H2Se on clean monoclinic ZrO2(-111), molecular adsorbate, areal density 0.75 nm⁻² by r²SCAN+rVV10 (remark: not checked against measurements; at best metastable, as a reacted form is lower in r2SCAN+rVV10) → E_ad (negative values indicate attraction to the surface) -0.67 eV
SiH3N(CH3)2 on Si-terminated NiSi2(111) with 3.5 preadsorbed N(CH3)2 per nm², simulation cell of 1.15 nm² in the surface plane by r²SCAN+rVV10//rev-vdW-DF2 (remark: the same calculation in rev-vdW-DF2 missed its lab check on clean surfaces) → adsorption energy, with more negative values meaning stronger binding -0.49 eV
atomic I adsorbed on Ru(0001) precovered with 3.1 Me-amd per nm², 1.59 nm² cell, Me-amd: N,N'-dimethylacetamidinate by rev-vdW-DF2 (remark: this method missed its lab check on clean surfaces) → adsorption energy, with more negative values meaning stronger binding -3.20 eV
aniline adsorbed on fluorinated bixbyite Y2O3(111), with 9.3 F per nm², molecular adsorbate, areal density 0.52 nm⁻² by RPBE-D3//r²SCAN+rVV10 (remark: not checked against measurements; one of several forms of this termination) → E_ad (negative values indicate attraction to the surface) -0.94 eV
EtOH adsorbed on bare GaSb(110), coverage 0.63 per nm², intact by rev-vdW-DF2//r²SCAN+rVV10 (remark: the same calculation in r2SCAN+rVV10 missed its lab check) → E_ad (negative values indicate attraction to the surface) -0.80 eV
AlEt3 adsorbed on hydroxylated wurtzite ZnO(0001), with 5.6 bridging OH per nm², molecular adsorbate, areal density 0.92 nm⁻² by HSE06-D3//r²SCAN+rVV10 (remark: not checked against measurements; the slab has an unscreened polarization field; counts from the monomer, though the vapour can be largely dimers; at best metastable, as a reacted form is lower in r2SCAN+rVV10; a bond of the surface opens) → E_ad (negative values indicate attraction to the surface) -2.85 eV
SiH3CH3 adsorbed on CsCl-type RuSi(110), Ru/Si termination, O precoverage 13.4 nm⁻², simulation cell of 0.97 nm² in the surface plane by optB88-vdW//rev-vdW-DF2 (remark: the same calculation in rev-vdW-DF2 missed its lab check on clean surfaces; the surface itself rearranges; the layer rearranges into a lower form than its reference; it may split as it lands; may include a further rebuilding of the surface) → adsorption energy, with more negative values meaning stronger binding -0.39 eV
Al(CH3)2Cl/acac-covered RuAl(100) (Al-terminated, 2.5 acac/nm²), 1.61 nm² cell, acac: acetylacetonate by r²SCAN+rVV10//rev-vdW-DF2 (remark: the same calculation in rev-vdW-DF2 missed its lab check on clean surfaces) → adsorption energy, with more negative values meaning stronger binding -2.10 eV